crystal & case & method & remark & shortest non-bonded adsorbate S to surface H distance [Å] & largest Δd(S-Cl) on adsorption [Å] & largest Δd(S-O) on adsorption [Å] \\
\hline
SOCl2 on Si(111) terminated by one H atom per surface Si atom & molecular adsorption, coverage 0.87 nm⁻² & r2SCAN+rVV10 & at best metastable, as a reacted form is lower in r2SCAN+rVV10 & 2.73 & 0.006 & 0.000 \\